Task: estimate the r2SCAN meta-GGA result for Y2RhSi3 (P6/mmm).
Answer: states at the Fermi level per eV per atom of its element (Y 4d) 0.57, states at the Fermi level per eV per atom of its element (Rh 4d) 0.36 and states at the Fermi level per eV per atom of its element (Si 3p) 0.25

Task: estimate the HSE06 hybrid DFT result for MnFeBr6 (C2/c).
Answer: calculated least direct gap 1.25 eV

Q: What does HSE06 hybrid DFT give for NaFeO3 (R-3)?
A: The sizes of the largest moments within atomic spheres (Fe) is 2.69 μB.

Task: estimate the r2SCAN+rVV10 result for Ca2SnGeSe4 (P2/m).
Answer: field gradient Vzz (Sn) 0.67 ×10²¹ V/m², field gradient's asymmetry (Sn) 0.02, field gradient Vzz (Ge) 0.72 ×10²¹ V/m², field gradient's asymmetry (Ge) 0.24, quadrupole coupling size (Ge) 3.43 MHz and highest NQR line (Ge) 0.569 MHz